{"compound": "Ti₃HfSi₄", "space_group": "Pmc2₁, orthorhombic", "method": "LDA", "remark": "doubtful: it includes the strain energy of another functional's geometry", "ΔE relative to the P21/m configuration [meV atom⁻¹]": 3.516}
{"compound": "In₂SeS", "space_group": "P-1, triclinic", "method": "r2SCAN+D3(BJ)", "remark": "doubtful: it includes the strain energy of another functional's geometry", "ΔE relative to the P21/m configuration [meV atom⁻¹]": -1.309}
{"compound": "CoFe", "space_group": "P-1", "method": "TPSS", "remark": "doubtful: it includes the strain energy of another functional's geometry", "ΔE relative to the P21/m configuration [meV atom⁻¹]": -3.123}
{"compound": "Sn2S3Se", "space_group": "Pm", "method": "r2SCAN+rVV10", "remark": "doubtful: it includes the strain energy of another functional's geometry", "ΔE relative to the P21/m configuration [meV atom⁻¹]": 1.374}
{"compound": "VTa₃C₄", "space_group": "C2/m, monoclinic", "system": "C2/m configuration", "method": "SevenNet-0 (machine-learned potential)", "ΔE relative to the P21/m configuration [meV atom⁻¹]": 7.164}